RPBE//r2SCAN+rVV10 predicts that the etch step (*O)2SiF2 + HF(g) → (*O)SiF3 + *OH (HF breaking the Si-O back bond) on OH-covered amorphous SiO2 (4.1 nm⁻²) (starting geometry around one Si atom: Si-F bonds of 1.58 and 1.58 Å, Si-O bonds of 1.59 and 1.61 Å, in a cell of 1.45 nm²) (remark: r2SCAN+rVV10 missed its lab check on barriers; one patch of a glass that a learned potential made; one site of one small amorphous model; the surface is metastable, as it has a lower form) has a reaction barrier with respect to the adsorbed reactant of 1.17 eV.